Simulation summary

Crystal  Symmetry  Functional  Result
BaZnAs2O7  P2_1/c, no. 14  r2SCAN  number of electrons in occupied 5p states per Ba atom 5.9; occupied Ba 5p band center relative to the valence band maximum -9.77 eV; number of electrons in occupied 3d states per Zn atom 9.9; occupied Zn 3d band center relative to the valence band maximum -3.86 eV; number of electrons in occupied 4s states per As atom 0.5; occupied As 4s band center relative to the valence band maximum -8.41 eV
Ba5Cu2In  I4/mcm, no. 140  r2SCAN  Ba 5d projected DOS at the Fermi level (states/eV per Ba atom) 0.89; Cu 3d projected DOS at the Fermi level (states/eV per Cu atom) 0.052; In 5s projected DOS at the Fermi level (states/eV per In atom) 0.027; In 5p projected DOS at the Fermi level (states/eV per In atom) 1.10
HfTi3Sn2C2  P3m1, no. 156  r2SCAN  plasma frequency 4.60 eV; vF,rms 5.51 ×10⁵ m/s; λ × ρ0 13.7 ×10⁻¹⁶ Ω m²; smallest intraband plasma frequency 3.05 eV; ħω_p (max) 5.21 eV; best-axis ρλ 10.7 ×10⁻¹⁶ Ω m²
SrCoO3  C222_1, no. 20  r²SCAN+U  average spin moment per Co atom including induced moments 1 Bohr magnetons